Simulation summary

Hf4FeIr3 in I4/mmm, tetragonal by DFT-PBEsol -> formation energy per atom -0.74 eV per atom
ordered Cd0.25Hg0.25Zn0.5S in Fmm2, orthorhombic by PET-OMat-S (machine-learned potential) -> energy relative to the I-4 ordering 10.02 meV atom⁻¹